crystal  space group  system  method  remark  result
PdCr2Te4  C2/m, no. 12  at the lattice parameters of PdTi2Te4  PBEsol  -  density of states N(E) averaged over approximately EF ± 0.2 eV 0.507 states/eV per atom; spin polarization near the Fermi level 23.16 %; maximum atom-resolved spin moment 2.818 Bohr magnetons
RuNiCoGa  F-43m, no. 216  -  r2SCAN  -  density of states N(E) averaged over approximately EF ± 0.2 eV 0.646 states/eV per atom; average Fermi velocity 2.799 10⁵ m/s; spin polarization near the Fermi level -49.55 %; maximum atom-resolved spin moment 1.639 Bohr magnetons
YCuZnIn2  I4mm, no. 107  -  OFR2  -  density of states N(E) averaged over approximately EF ± 0.2 eV 0.409 states/eV per atom
HfZr2S2Te4  Cm  +2.4% biaxial strain in the (001) plane, other dimensions held  SG4  -  density of states N(E) averaged over approximately EF ± 0.2 eV 0.174 states/eV per atom
CdAl7  Fm-3m  -  LDA  doubtful  density of states N(E) averaged over approximately EF ± 0.2 eV 0.354 states/eV per atom
gold monoselenide  I4/m, no. 87  -  PBEsol  -  density of states N(E) averaged over approximately EF ± 0.2 eV 0.280 states/eV per atom
SnMoS2Se2  Pm  -  r2SCAN+rVV10  -  density of states N(E) averaged over approximately EF ± 0.2 eV 0.293 states/eV per atom
Mo4Cu3  Fmmm, no. 69  ε_[001] = +2.4%, uniaxial  PBEsol  -  density of states N(E) averaged over approximately EF ± 0.2 eV 0.632 states/eV per atom; E_strained − E_unstrained 3.338 meV atom⁻¹; uniaxial stress σ (positive in tension) 3.061 GPa
TaNbN2  Pmma, no. 51  -  WC  -  density of states N(E) averaged over approximately EF ± 0.2 eV 0.192 states/eV per atom
SrMgSb  I4/mmm, no. 139  at the lattice parameters of CaMgSb  HSE06  -  density of states N(E) averaged over approximately EF ± 0.2 eV 0.185 states/eV per atom
WO2  Fm-3m  -  r2SCAN  -  density of states N(E) averaged over approximately EF ± 0.2 eV 1.559 states/eV per atom; average Fermi velocity 1.973 10⁵ m/s; total energy with respect to the rutile-type structure 487.1 meV atom⁻¹
Ag4Co  Ibam, no. 72  ε_[100] = +1.5%, uniaxial  HSE06  -  density of states N(E) averaged over approximately EF ± 0.2 eV 0.263 states/eV per atom; spin polarization near the Fermi level -7.03 %; maximum atom-resolved spin moment 2.172 Bohr magnetons
Y5N  R-3m, no. 166  -  PBEsol  -  density of states N(E) averaged over approximately EF ± 0.2 eV 1.031 states/eV per atom; Hill shear modulus 27.82 GPa; isotropic Young's modulus in the Voigt–Reuss–Hill (VRH) scheme 71.57 GPa; elastic constant C11 115.8 GPa; elastic constant C12 40.50 GPa; elastic constant C13 19.20 GPa
LuBiO2  R-3m  -  LDA (VWN)  -  density of states N(E) averaged over approximately EF ± 0.2 eV 0.132 states/eV per atom
CuHgF5  C2/m, no. 12  -  WC  -  density of states N(E) averaged over approximately EF ± 0.2 eV 0.246 states/eV per atom; spin polarization near the Fermi level 31.02 %; maximum atom-resolved spin moment 0.629 Bohr magnetons
GeSi7C2  Imm2, no. 44  -  GFN1-xTB (tight binding)  -  density of states N(E) averaged over approximately EF ± 0.2 eV 0.064 states/eV per atom
ScHf3C2Se2  P3m1, no. 156  -  WC  -  density of states N(E) averaged over approximately EF ± 0.2 eV 0.314 states/eV per atom
YPt2Sn  P6_3/mmc, no. 194  ε_[1-100] = +1.5%, uniaxial  LDA  -  density of states N(E) averaged over approximately EF ± 0.2 eV 0.450 states/eV per atom
Zr2FeIr2CoAl2  P-4m2, no. 115  ε_[001] = +1.5%, uniaxial  HSE06  -  density of states N(E) averaged over approximately EF ± 0.2 eV 0.110 states/eV per atom; spin polarization near the Fermi level 99.99 %; maximum atom-resolved spin moment 1.615 Bohr magnetons
lanthanum titanium trioxide  P6_3/mmc, no. 194  -  LDA  doubtful  density of states N(E) averaged over approximately EF ± 0.2 eV 0.453 states/eV per atom
Ir7RhNi2  P3m1  -  HSE06  -  density of states N(E) averaged over approximately EF ± 0.2 eV 0.872 states/eV per atom
LaFe2Ge  P6_3/mmc, no. 194  -  HSE06  doubtful: the cell isn't fully relaxed  density of states N(E) averaged over approximately EF ± 0.2 eV 0.289 states/eV per atom; spin polarization near the Fermi level 33.59 %; Hill shear modulus 39.66 GPa; isotropic Young's modulus in the Voigt–Reuss–Hill (VRH) scheme 100.0 GPa; elastic constant C11 167.8 GPa; elastic constant C12 50.07 GPa
CoAu2Ga2  P3m1, no. 156  -  OFR2  -  density of states N(E) averaged over approximately EF ± 0.2 eV 0.572 states/eV per atom; spin polarization near the Fermi level -28.79 %; maximum atom-resolved spin moment 0.963 Bohr magnetons
NbMo  C2/m, no. 12  -  PBEsol  -  density of states N(E) averaged over approximately EF ± 0.2 eV 0.630 states/eV per atom; Hill shear modulus 83.11 GPa; isotropic Young's modulus in the Voigt–Reuss–Hill (VRH) scheme 222.5 GPa; Poisson's ratio (Voigt–Reuss–Hill average) 0.339; longitudinal wave speed cL in a polycrystal 5.954 km s⁻¹; speed of sound (shear waves, polycrystal) 2.941 km s⁻¹
Zr8Nb  I4/mmm, no. 139  -  BEEF-vdW  -  density of states N(E) averaged over approximately EF ± 0.2 eV 1.695 states/eV per atom
Mo3PtB4  Pmmm, no. 47  -  r2SCAN  -  density of states N(E) averaged over approximately EF ± 0.2 eV 0.459 states/eV per atom
CoPtPd2Si5  P3m1, no. 156  ε_[0001] = +3%, uniaxial  HSEsol+SOC  -  density of states N(E) averaged over approximately EF ± 0.2 eV 0.261 states/eV per atom; uniaxial stress σ (positive in tension) 3.406 GPa
Pt3Ag5  Cmmm  -  OFR2  -  density of states N(E) averaged over approximately EF ± 0.2 eV 0.463 states/eV per atom
Pd3In  Pm-3m, no. 221  -  r2SCAN  -  density of states N(E) averaged over approximately EF ± 0.2 eV 0.756 states/eV per atom; average Fermi velocity 3.695 10⁵ m/s; Hill shear modulus 43.28 GPa; isotropic Young's modulus in the Voigt–Reuss–Hill (VRH) scheme 119.2 GPa; elastic constant C11 189.9 GPa; elastic constant C12 147.4 GPa
Cr3Fe5  Cmmm, no. 65  (001) in-plane biaxial strain of +2%, no out-of-plane cell relaxation  PBEsol  doubtful  density of states N(E) averaged over approximately EF ± 0.2 eV 1.105 states/eV per atom; spin polarization near the Fermi level -20.10 %; maximum atom-resolved spin moment 1.178 Bohr magnetons; E_strained − E_unstrained 12.89 meV atom⁻¹; average in-plane stress (σxx + σyy)/2 (tensile > 0) 9.414 GPa
Rh7Cd  Fm-3m, no. 225  -  HSE06  -  density of states N(E) averaged over approximately EF ± 0.2 eV 0.584 states/eV per atom
FePt6In  P4/mmm, no. 123  -  PBEsol  -  density of states N(E) averaged over approximately EF ± 0.2 eV 0.805 states/eV per atom; spin polarization near the Fermi level 2.94 %; maximum atom-resolved spin moment 3.279 Bohr magnetons; orbital magnetic moment μL of the most magnetic species 0.043 Bohr magnetons